bare TiN(100), reaction Mo(CO)6 → Mo(CO)5* + CO* at a full inhibitor layer of trimethoxy(phenyl)silane (bound by SiPh(OMe)3 → SiC8H11O2* + CH3O*; 1.1 per nm²), 1.78 nm² cell, gas at 10 Pa by transition-state theory on r²SCAN+rVV10 (remark: not checked against measurements; from a constrained structure, not a true saddle; with estimated vibrations) => lg(k$_{rev}$/s⁻¹), T = 250 °C 7.3, log10(forward TOF / s⁻¹) at 250 °C, without the back reaction 4.2